First-principles data

compound & case & method & remark & result \\
\hline
gaseous PH2(vinyl) & name: vinylphosphine & binary-encounter-Bethe (BEB) theory on G0W0 levels//ωB97X-D3(BJ) & not checked against measurements & total ionisation cross section σ$_{ion}$ for 70 eV electrons 9.76 Å²; total ionisation cross section σ$_{ion}$ for 100 eV electrons 9.24 Å²; total ionisation cross section σ$_{ion}$ for 200 eV electrons 7.03 Å²; total ionisation cross section σ$_{ion}$ for 500 eV electrons 3.99 Å²; total ionisation cross section σ$_{ion}$ for 1000 eV electrons 2.39 Å² \\
amorphous oxide with a metal composition of In:Ga:Zn = 1:3:2 & O atom (bonded to 2 Ga and 2 Zn; to 2 Ga and 1 Zn without the defect; 3.92 Å from the defect) at an O vacancy holding two H (charge +2; as one H on metal and a hydroxyl; the missing O was bonded to 2 Ga and 2 Zn; nearest metals Zn at 1.5 Å, Ga at 1.9 Å, Zn at 2.2 Å, Ga at 2.3 Å and Ga at 3.3 Å) & LAK on r2SCAN geometries & such values missed their lab check; a learned potential made the glass & ¹⁷O quadrupolar coupling constant C_Q 2.40 MHz \\
a-InGaZnO$_4$ (cooling rate 270 K/ps) & H atom (of a hydroxyl; nearest O at 0.984 and 1.76 Å; its O has Zn at 1.97 Å (which has 4 O), Zn at 2.06 Å (4 O), Ga at 2.10 Å (5 O)) at interstitial H (charge +1; as a hydroxyl; nearest metals Zn at 2.3 Å, Zn at 2.5 Å, Ga at 2.7 Å, Ga at 3.0 Å and In at 3.0 Å) & HSE06 on r2SCAN geometries & such values missed their lab check, which had only other elements; a learned potential made the glass & C_Q (e²qQ/h) of ²H 0.237 MHz; EFG asymmetry parameter η 0.05 \\
Cp adsorbed on Si-terminated Mo5Si3(110) & - & RPBE//rev-vdW-DF2 & the same calculation in rev-vdW-DF2 missed its lab check & formation energy ΔE$_f$ with respect to gaseous CH$_4$ and H$_2$ 6.73 eV \\
HfF4(100) with one added HfF4 unit & reaction Hf(HCOO)* + F* + HCOOH(g) → Hf(HCOO)2* + HF(g) at the added Hf atom (originally bonded to 6 F), 1.52 nm² cell & RPBE//r2SCAN+rVV10 & not checked against measurements & ΔE of ligand uptake 0.11 eV \\
amorphous oxide with a metal composition of In:Ga:Zn = 1:4:1 & O atom (bonded to 1 In, 2 Ga and 1 Zn; 2.69 Å from the defect) at an O vacancy holding two H (charge 0; as two H on metals; the missing O was bonded to 3 Ga and 1 Zn; nearest metals Ga at 1.7 Å, Ga at 2.0 Å, Ga at 2.4 Å, Zn at 2.7 Å and Ga at 3.5 Å) & r2SCAN & not checked against measurements; a learned potential made the glass; with the core hole its sign may differ & O 1s binding energy shift without final-state effects, relative to the O average in the defect-free film 0.07 eV; initial-state ΔBE(O 1s) vs. the same atom without the defect -0.04 eV \\
amorphous MgSiO3 & reaction Mg-O + H2 → Mg-H + H-O of one molecule with one Mg-O bond, at one 2.21 Å bond picked as typical, with the attacked Mg bonded to 5 O, and the leaving O to 2 Si and 1 Mg at angles of 90° and 120° to the bond & rev-vdW-DF2 on r2SCAN+rVV10 geometries & not checked against measurements; a learned potential made the glass; other bonds change too; the search is unsure in glasses with a metal & pre-reaction complex (PRC) formation energy from the free gas molecule and the empty glass host -0.14 eV \\
MoO$_2$Br$_2$ on Mo(110) with 23.2 preadsorbed B atoms per nm² & simulation cell of 1.12 nm² in the surface plane & r2SCAN+rVV10//rev-vdW-DF2 & the same calculation in rev-vdW-DF2 missed its lab check on clean surfaces; a ligand has nearly left the adsorbed molecule & surface binding energy of the adsorbate, E$_b$ (negative if bound) -2.10 eV \\